At the PET-OMat-S (machine-learned potential) level, rhombohedral Mo4 Ta3 in R3m (remark: without LO-TO splitting) shows a highest-frequency Γ mode without LO–TO splitting of 228 1/cm.
According to PET-OMat-S (machine-learned potential), tetragonal Hf8 Pt1 Ru3 in P4/mmm (remark: without LO-TO splitting) has a highest-frequency Γ mode without LO–TO splitting of 177 1/cm.
At the PBEsol level, tetragonal H4 Pd1 Sr2 in I4/mmm (remark: without LO-TO splitting) shows a highest-frequency Γ mode without LO–TO splitting of 1766 1/cm.
According to SevenNet-l3i5 (machine-learned potential), CsPdO6Cl in P312 (remark: without LO-TO splitting) has a highest-frequency Γ mode without LO–TO splitting of 620 1/cm.
At the r2SCAN level, rhombohedral La1 P2 Ta1 in R-3m (remark: without LO-TO splitting) shows a highest-frequency Γ mode without LO–TO splitting of 358 1/cm.
According to PBEsol, orthorhombic Fe1 Gd1 Ge2 in Cmcm (remark: without LO-TO splitting) has a highest-frequency Γ mode without LO–TO splitting of 321 1/cm.
At the PET-OMAD-S (machine-learned potential) level, monoclinic Al1 Ba1 Bi1 S4 in C2/m (remark: without LO-TO splitting) shows a highest-frequency Γ mode without LO–TO splitting of 510 1/cm.
According to r2SCAN, orthorhombic Al1 As1 In1 P1 in Pmn21 (fixed InGaPAs cell) (remark: without LO-TO splitting) has a highest-frequency Γ mode without LO–TO splitting of 421 1/cm.